LaSrBaI₇ (C2/m, no. 12) / HSE06 hybrid DFT / computed VBM–CBM gap 3.44 eV
Cs3AuGe4 (Pmmn) / HSE06 hybrid DFT / computed VBM–CBM gap 1.32 eV
HgBi₂F₈ (R3̄m, no. 166) / HSE06 hybrid DFT / computed VBM–CBM gap 4.89 eV
IrGa₃Se₃ (Pmn2₁, no. 31) / HSE06 hybrid DFT / computed VBM–CBM gap 1.40 eV